{"compound": "GeSi11", "space_group": "Pmm2", "system": "+2% uniaxial strain along [010]", "method": "GFN1-xTB (tight binding)", "hole mass (harmonic mean over directions) [m_e]": 0.298, "energy relative to the unstrained cell [meV/atom]": 3.231, "uniaxial stress, positive in tension [GPa]": 2.307}
{"compound": "tellurium-I", "system": "(0001) biaxial strain, ε = +1%", "method": "DFT-r2SCAN", "hole mass (harmonic mean over directions) [m_e]": 0.337, "observed": "unstrained Te (P3121): hole mass 0.19 m_e (density-of-states)"}
{"compound": "ScGe2SbSe5", "space_group": "P3m1", "method": "DFT (LDA)", "hole mass (harmonic mean over directions) [m_e]": 0.582}
{"compound": "YSc2In2N5", "space_group": "R3m", "system": "+1.5% uniaxial strain along [11-20]", "method": "DFT-PBEsol", "hole mass (harmonic mean over directions) [m_e]": 0.409, "energy relative to the unstrained cell [meV/atom]": 2.461, "uniaxial stress, positive in tension [GPa]": 4.338}
{"compound": "Ge2SSe", "space_group": "Pmn21", "system": "+1.2% biaxial strain in the (010) plane", "method": "DFT (LDA)", "remark": "doubtful", "hole mass (harmonic mean over directions) [m_e]": 0.283}
{"compound": "S3 Si1 Zn1", "space_group": "Cc", "system": "ε_[001] = -1.5%, uniaxial", "method": "DFT-PBEsol", "remark": "doubtful", "hole mass (harmonic mean over directions) [m_e]": 1.342}
{"compound": "Cd1 Se2 Zn1", "space_group": "P-4m2", "system": "+3% biaxial (001) strain at constant perpendicular cell length", "method": "AM05", "hole mass (harmonic mean over directions) [m_e]": 0.169}
{"compound": "GeSi5", "space_group": "P3m1", "system": "-2% uniaxial strain along [0001]", "method": "DFT-PBE", "hole mass (harmonic mean over directions) [m_e]": 0.211, "energy relative to the unstrained cell [meV/atom]": 4.583, "uniaxial stress, positive in tension [GPa]": -3.486}
{"compound": "pyrochlore cadmium pyrotantalate", "method": "DFT-PBEsol", "remark": "doubtful", "hole mass (harmonic mean over directions) [m_e]": 1.637}
{"compound": "Mg1 O4 Sc2", "space_group": "I4/mmm", "method": "rSCAN", "hole mass (harmonic mean over directions) [m_e]": 1.082}
{"compound": "3C-silicon carbide", "system": "ε_[110] = +3%, uniaxial", "method": "vdW-DF-cx", "hole mass (harmonic mean over directions) [m_e]": 0.502, "energy relative to the unstrained cell [meV/atom]": 12.72, "uniaxial stress, positive in tension [GPa]": 12.59, "observed": "unstrained SiC (3C, F-43m): hole mass 0.45 m_e"}
{"compound": "Ca3 Mg3 N4", "space_group": "P2/m", "method": "DFT-PBEsol", "remark": "doubtful", "hole mass (harmonic mean over directions) [m_e]": 1.744}
{"compound": "Cu1 S4 Sc1 Zn2", "space_group": "I-42m", "method": "DFT-PBEsol", "hole mass (harmonic mean over directions) [m_e]": 1.063}
{"compound": "Ga3 In1 N4", "space_group": "P-6m2", "method": "DFT-r2SCAN", "remark": "doubtful", "hole mass (harmonic mean over directions) [m_e]": 0.371}
{"compound": "S1 Se3 W2", "system": "2D sheet", "method": "PW91", "hole mass (harmonic mean over directions) [m_e]": 0.447}
{"compound": "α-silicon nitride", "space_group": "P31c", "method": "AM05", "remark": "doubtful", "hole mass (harmonic mean over directions) [m_e]": 1.394}
{"compound": "LaYGeI2", "system": "sheet", "method": "DFT-PBE", "hole mass (harmonic mean over directions) [m_e]": 0.498}
{"compound": "In3AlP4", "space_group": "P3m1", "method": "DFT-PBE", "hole mass (harmonic mean over directions) [m_e]": 0.208}
{"compound": "thallium tantalum selenide", "space_group": "I-43m", "method": "WC", "remark": "doubtful", "hole mass (harmonic mean over directions) [m_e]": 1.016}
{"compound": "tantala", "space_group": "Cm", "system": "+3% shear, axes [010] and [001]", "method": "DFT-r2SCAN", "remark": "doubtful", "hole mass (harmonic mean over directions) [m_e]": 2.282}
{"compound": "PZT 50/50", "space_group": "Amm2", "method": "AM05", "hole mass (harmonic mean over directions) [m_e]": 0.566}
{"compound": "orthorhombic strontium hydride", "system": "(001) biaxial strain, ε = -1.2%", "method": "RPBE", "hole mass (harmonic mean over directions) [m_e]": 3.325}
{"compound": "Ba2 O6 Ti1 Zr1", "space_group": "Amm2", "method": "DFT-PBEsol", "remark": "doubtful", "hole mass (harmonic mean over directions) [m_e]": 1.208}
{"compound": "Janus SnSSe", "system": "ε_[11-20] = +3.6%, uniaxial", "method": "r2SCAN+D3(BJ)", "hole mass (harmonic mean over directions) [m_e]": 0.833, "energy relative to the unstrained cell [meV/atom]": 9.835, "uniaxial stress, positive in tension [GPa]": 3.426}
{"compound": "Ba3 Hf2 O9 Sn1", "space_group": "P4/mmm", "method": "DFT-r2SCAN", "hole mass (harmonic mean over directions) [m_e]": 1.346}
{"compound": "zinc metasilicate", "space_group": "Cm", "system": "(001) biaxial strain, ε = +2%", "method": "PBE+D4", "remark": "doubtful", "hole mass (harmonic mean over directions) [m_e]": 1.456}
{"compound": "PbZrO2Se", "space_group": "P4mm", "system": "-2% biaxial strain in the (100) plane", "method": "DFT (LDA)", "hole mass (harmonic mean over directions) [m_e]": 0.448, "energy relative to the unstrained cell [meV/atom]": 7.912, "mean in-plane stress, positive in tension [GPa]": -3.321}
{"compound": "O5 Sb1 Ta1", "space_group": "I4mm", "method": "DFT-PBE", "remark": "doubtful", "hole mass (harmonic mean over directions) [m_e]": 1.492}
{"compound": "B4 N6 Sc1 Y1", "space_group": "Cm", "method": "mBJ", "hole mass (harmonic mean over directions) [m_e]": 1.046}
{"compound": "Mo1 O6 W1", "space_group": "P21", "system": "-3% biaxial (001) strain at constant perpendicular cell length", "method": "DFT-PBEsol", "remark": "doubtful", "hole mass (harmonic mean over directions) [m_e]": 1.671}
{"compound": "Sc3In2N5", "space_group": "I4/mmm", "system": "+0.75% uniaxial strain along [001]", "method": "DFT-PBE", "hole mass (harmonic mean over directions) [m_e]": 0.537, "energy relative to the unstrained cell [meV/atom]": 0.425, "uniaxial stress, positive in tension [GPa]": 1.615}
{"compound": "TiO2", "space_group": "P3221", "system": "+2.4% biaxial strain in the (0001) plane, other dimensions held", "method": "DFT-PBE", "remark": "doubtful", "hole mass (harmonic mean over directions) [m_e]": 1.723, "energy relative to the unstrained cell [meV/atom]": 11.41, "observed": "unstrained TiO2 (anatase, I41/amd): hole mass 0.8 m_e (298 K)"}